Computed values

an interstitial O2 molecule in amorphous InGaZnO4 (cooled at 3 K/ps), at a site beside a void where it rests at charge 0 as a triplet O2 molecule, with O bonded to no metal, and O bonded to no metal by DD-PBE0 (remark: a learned potential made the glass; not checked against measurements, and a related check on crystals missed; one site in one model) -> transition level below conduction band (0/-2) 0.88 eV, transition level below conduction band (0/-1) 1.00 eV, transition level below conduction band (-1/-2) 0.75 eV